tetragonal Al1 Cu5 P1 (space group P4/mmm), neutral vacancy on the aluminum sublattice, simulation box of 28 atoms / DFT-PBEsol / electronic density of states near the Fermi level (within about 0.4 eV) 0.318 states/eV per atom
tetragonal Fe1 Pt2 Ta1 (space group I4/mmm) / r2SCAN+rVV10 / electronic density of states near the Fermi level (within about 0.4 eV) 0.464 states/eV per atom / DOS spin polarization near EF -46.35 % / highest spin moment of any atom 2.878 Bohr magnetons
orthorhombic Ag1 Co6 Cu7 (space group Amm2), platinum substituting for cobalt (site 3 of 6), doped with 16.7% platinum / BEEF-vdW / electronic density of states near the Fermi level (within about 0.4 eV) 0.757 states/eV per atom / DOS spin polarization near EF -53.87 % / total spin moment per cell 7.792 Bohr magnetons / highest spin moment of any atom 1.631 Bohr magnetons
orthorhombic As2 S5 (space group Fdd2) / PET-OMat-S (machine-learned potential) / ΔHf -0.1 eV atom⁻¹ [experiment: As2 S5 (amorphous): formation enthalpy = -34.76 kcal/mol, or -0.2153 eV/atom (298 K)]
tetragonal Cr1 Zn4 (space group I4/m) / r2SCAN+rVV10 / electronic density of states near the Fermi level (within about 0.2 eV) 0.276 states/eV per atom / DOS spin polarization near EF -13.96 % / highest spin moment of any atom 3.712 Bohr magnetons
monoclinic Co10 Ir3 Rh3 (space group C2) / SOGGA (remark: doubtful: it includes the strain energy of another functional's geometry) / mixing enthalpy with respect to I-4m2 Rh3Co5 and I-4m2 Ir3Co5 1.849 meV per atom
MnFe3PdNi5 (space group Pmm2) / SevenNet-l3i5 (machine-learned potential) / Hill shear modulus 59.07 GPa / Young's modulus (Voigt–Reuss–Hill average) 161.1 GPa / maximum zone-centre phonon frequency ω_max of the modelled cell 270.6 cm⁻¹ / Poisson's ratio (Voigt–Reuss–Hill average) 0.363 / vL (polycrystal) 5.592 km s⁻¹ / polycrystalline transverse sound velocity 2.591 km s⁻¹
Sr2AgGa (space group P4/mmm), (110) surface, 10.8 Å film / DFT-PBEsol / calculated energy gap 0.0 eV
Ca3EuP2Br2 (space group Pm) / DFT-HSE06 / magnetic moment per atom 0.9 Bohr magnetons per atom
alpha-Cr, (311) facet, film 6.4 angstroms in thickness / DFT-r2SCAN / electron work function 4.2 eV [experiment: Cr (α, bcc, Im-3m): work function = 4.5 eV]
chalcopyrite CuBSe2, (110) facet, film 5.6 angstroms in thickness / HISS / valence band maximum below the vacuum level 6.4 eV
orthorhombic ordered GaP0.2Sb0.8 (space group Imm2), (010) facet, film 10.6 angstroms in thickness / DFT-HSE06 / valence band maximum below the vacuum level 4.9 eV
cubic Al12 Mo1 (space group Im-3), titanium substituting for aluminum, doped with 8.33% titanium / AM05 / electronic density of states near the Fermi level (within about 0.4 eV) 0.507 states/eV per atom
cubic Fe6 Ga1 Ge1 (space group Fm-3m) / PBEsol+SOC / magnetic moment per atom 1.7 Bohr magnetons per atom
hexagonal S2 Se6 Ta1 W3 (space group P-6m2), neutral selenium antisite on the sulfur site, simulation box of 48 atoms / rev-vdW-DF2 / electronic density of states near the Fermi level (within about 0.4 eV) 0.184 states/eV per atom
TiVGe (space group Pnma), (100) surface, 6.6 Å film / DFT-PBEsol (remark: doubtful: the cells may be in different spin or electronic states, so their differences needn't come from the stated change) / electronic density of states near the Fermi level (within about 0.2 eV) 0.953 states/eV per atom
Fe4 Ni1, (10-11)-oriented slab, ~8 Å thick ({733} of the parent cubic lattice), outermost Fe replaced by Mn / GAM / magnetic moment per atom 2.5 Bohr magnetons per atom
monoclinic Ba4 Cl1 F1 N4 (space group C2) / vdW-DF-C09 (remark: doubtful: it includes the strain energy of another functional's geometry) / ΔHf -1.8 eV atom⁻¹
monoclinic Ba3 Pd2 Zn4 (space group C2/m), (110) facet, film 8.3 angstroms in thickness / r2SCAN+SOC / surface energy γ 0.7 J/m2
orthorhombic Ga2 Sn1 Y5 (space group Fmmm), neutral tin antisite on the gallium site, 32-atom supercell, referenced to the pure elements / DFT-r2SCAN / E_form -0.3 eV
Mg5Si3 (space group Fmmm), Al substituting for Si (5-fold site), 1 in 12 / DFT-r2SCAN / ΔE_sub 0.7 eV
orthorhombic Al12 Co1 Mn1 (space group Amm2), neutral manganese antisite on the aluminum site (next to 9 Al and 2 Co), 42-atom supercell, referenced to the pure elements / MACE-MPA-0 (machine-learned potential) / E_form -0.1 eV
trigonal S1 Se1 Te2 W2 (space group P3m1), bismuth substituting for selenium, site fraction 1/4 / r2SCAN+rVV10 / length of lattice vector a 3.393 angstrom / c-axis lattice parameter 13.72 angstrom / average of the 3 shortest interatomic distances from the doping site 2.860 angstrom / relative variation of the volume per atom 1.611 %
orthorhombic P1 S4 Sc5 (space group Immm) / r2SCAN-L / electronic density of states near the Fermi level (within about 0.2 eV) 0.494 states/eV per atom
Hf1 Ir1 Sn1, (110)-oriented slab, approximately 9 Å thick, with Pt on the outermost Ir sites / DFT-r2SCAN / electronic density of states near the Fermi level (within about 0.2 eV) 0.906 states/eV per atom
wolframite-type NiMoO4 (space group P2/c), Re substituting for Mo, 1 in 4 / DFT-r2SCAN (remark: not the ground state) / length of lattice vector a 4.568 angstrom / length of lattice vector b 5.653 angstrom / c-axis lattice parameter 4.865 angstrom / average of the 6 shortest interatomic distances from the doping site 1.915 angstrom / relative variation of the volume per atom -0.158 %
Zr2MnRh (space group P4/mmm), (110) surface, 6.8 Å film / DFT-PBEsol / electron work function 4.1 eV
Ag4CuZn5 (space group P4/mmm), (110) surface, 8.3 Å film / DFT-r2SCAN / average nearest-neighbour interatomic distance 2.638 angstrom / film thickness (nucleus to nucleus) 6.594 angstrom / shortest interatomic distance d_min 2.481 angstrom
orthorhombic Pt2 Si1 Y1 (space group Pnma), (100) facet, film 7.3 angstroms in thickness / DFT-r2SCAN / electron work function 4.9 eV
rhombohedral Bi1 Ge3 Sc8 Te4 (space group R-3m), silicon substituting for germanium, site fraction 1/6 / HISS / electronic density of states near the Fermi level (within about 0.4 eV) 0.179 states/eV per atom
orthorhombic Cu1 Ga2 Sc1 (space group Cmcm), (001) facet, film 9.5 angstroms in thickness / DFT-HSE06 / electronic density of states near the Fermi level (within about 0.2 eV) 0.359 states/eV per atom
monoclinic Cd3 Pb1 S4 (space group Pm), neutral oxygen interstitial defect, 32-atom supercell, referenced to the pure elements / r2SCAN+rVV10 / E_form 0.4 eV